Simulation summary

clean TiN (100) facet, inhibitor layer of phenol (bound by phenol → C6H5O* + ½ H2), 1.78 nm² surface unit cell, packing density 0.6 molecules/nm²; r²SCAN+rVV10 (remark: its electronic state is in doubt); average length of the O–Ti bonds anchoring the molecules to the surface: 2.00 Å; average Bader partial charge of the largest surface-bound fragment of a molecule: -0.73 e; change in the cell's dipole moment from the uninhibited surface (positive if its positive end points outward): -0.28 e Å